Computed values

With rev-vdW-DF2, we obtain for atomic Ni adsorbed on Ni/Si-terminated NiSi(010) (axes b < a < c) a nearest surface Si distance from adsorbate Ni of 2.17 angstrom and a minimum Ni-Ni bond length between adsorbate and surface of 2.37 angstrom.
With HSE06 on r2SCAN+rVV10 geometries, we obtain for an (010)-oriented 180° domain boundary in polar orthorhombic ZrO2, space group Pca2_1 (with the tetragonal pattern kept and the polar layers shifted by half a cell, strained across the polar axis by +3% along a and 0% along b) (remark: not checked against measurements; no true barrier, as the top lies below an end in this method) a barrier to translate the whole wall by one step with each O remaining in its original cation tetrahedron of -16.7 mJ/m².
Calculations on a Ge dangling bond (backed by two Si and one Ge) with added F near the interface of SiO2 on relaxed Si0.75Ge0.25(001) (1.4 Å into the Si0.75Ge0.25 from interface 1) with HSE06 hybrid DFT (remark: one site in one model; the site was built around H, so may be tight; a lower structure may be missing; not checked against measurements) yield a reaction energy ΔE of passivation by atom exchange with F2 molecules, for a Fermi level in the middle of the Si0.75Ge0.25 band gap (ΔE < 0 if exothermic) of -3.69 eV and a passivation energy using HF, liberating 1/2 H2, negative when exothermic, with E_F at gap centre of Si0.75Ge0.25 of -0.78 eV.
With r2SCAN meta-GGA, we obtain for the silicon–gallium complex (Si_In–Ga_In) in bixbyite In2O3 [Ia-3] (charge +1, C1 symmetry, local vibrational mode: the 2nd highest of 4 found about its light atoms, mainly a stretch of O-Si) (remark: its lab check passed, but had no case like this) an isotopic shift Δν in the harmonic approximation (³⁰Si relative to ²⁸Si at the Si atom of the defect) of -7.6 1/cm.